First-principles data

formula & space group & method & result \\
\hline
Na4Al3Ge3O12Br & P-43n & r²SCAN & average frequency weighted by the Na partial VDOS 184 cm⁻¹; average frequency weighted by the Al partial VDOS 488 cm⁻¹; average frequency weighted by the Ge partial VDOS 307 cm⁻¹; average frequency weighted by the O partial VDOS 484 cm⁻¹; average frequency weighted by the Br partial VDOS 75 cm⁻¹ \\
Al2SiTe & I-42d & r²SCAN+rVV10 & average frequency weighted by the Al partial VDOS 264 cm⁻¹; average frequency weighted by the Si partial VDOS 300 cm⁻¹; average frequency weighted by the Te partial VDOS 108 cm⁻¹ \\